amorphous oxide with a metal composition of In:Ga:Zn = 5:1:6, In atom (bonded to 5 O; 3.97 Å from the defect) at an O vacancy holding two H (charge +2; as one H on metal and a hydroxyl; the missing O was bonded to 3 In; nearest metals In at 2.0 Å, In at 2.3 Å, In at 2.6 Å, In at 2.9 Å and In at 3.3 Å); HSE06 on r2SCAN geometries (remark: such values missed their lab check, which had only other elements; a learned potential made the glass); nuclear quadrupole interaction constant C_Q(¹¹⁵In): 169 MHz
the aqueous equilibrium [VOF2(HF)(H2O)2]⁺ ⇌ [VOF3(H2O)2] + H⁺; ωB97M-V/SMD//B3LYP-D4 with no outer waters and a literature proton hydration energy (remark: this method missed its lab check; the method's mean absolute error on like measurements is 4.1 log units); ionisation constant pKa at 25 °C: -20.0; standard Gibbs energy of reaction (Δ$_r$G°) at 25 °C: -114.1 kJ mol⁻¹